Computed values

* MeOH adsorbed on Pt(111), with a quarter layer of O in fcc hollows (2×2), coverage 0.94 per nm², intact: r2SCAN+rVV10 shortest O_ads–Pt_surf bond distance 2.28 Å, shortest O-H···O hydrogen bond length, from the adsorbate's H to the acceptor 2.22 Å, largest Δr(C–O) upon adsorption 0.022 Å, largest Δr(O–H) upon adsorption 0.010 Å, largest Δr(C–H) upon adsorption -0.004 Å